First-principles data

formula & space group & case & theory & remark & result \\
\hline
BaLiAs & P-6m2 & point defect C$_{As}$ & HSE06 & - & (3+/2+) triple donor level above the valence band 0.15 eV; (3+/2+) triple donor level below the conduction band 1.07 eV; (2+/+) double donor level above the valence band 0.34 eV; (2+/+) double donor level below the conduction band 0.88 eV; (+/0) donor level above the valence band 0.46 eV; (+/0) donor level below the conduction band 0.77 eV \\
ordered Hf$_{0.5}$Zr$_{0.5}$O$_2$ & Pc & Y$_{Zr}$–Ta$_{Hf}$, atomically ordered alloy & HSE06 & some electrons of Ta_Hf–Y_Zr(-3) may be the host's own; some electrons of Ta_Hf–Y_Zr(-4) may be the host's own & (3-/4-) transition level above the valence band 5.30 eV; (3-/4-) transition level below the conduction band 0.28 eV \\
La2CoFeO6 & R-3 & (10-11) surface, ending in half a plane of LaO over O and Fe, from the bulk band edges & r²SCAN+U & - & ionization energy 5.1 eV \\
Fe3S & I-4 & - & r2SCAN & - & magnetic moment 2.1 μB per atom \\
IrSiS & P2$_1$/c & point defect Va$_{Ir}$ & r²SCAN with HSE06 band edges & - & number of unpaired electrons (q = +1) 0.00; number of unpaired electrons (q = 0) 1; number of unpaired electrons (q = -1) 0.00 \\
InP & - & point defect Sb$_{P}$, in the growth regime where the defect forms most readily & r²SCAN+rVV10 with HSE06 band edges & - & formation energy with the Fermi level at midgap 0.39 eV \\
Zr0.5Y0.5N & Fm-3m & random alloy & r2SCAN & - & average Zr–N nearest-neighbor distance 2.33 Å; average Y–N nearest-neighbor distance 2.40 Å \\
3C-SiC & F-43m & point defect Be$_{Si}$ & HSE06 & shallow levels aren't counted & most positive stable charge state 0 e; lowest stable q -2 e \\